r²SCAN gives the (101) surface of AlGaZnSiN4 [I-4] an E_surf of 2.78 J/m^2.

r2SCAN+rVV10 predicts that the (130) surface of CsCuScTe3 [Cmcm] has an E_surf of 0.40 J/m^2.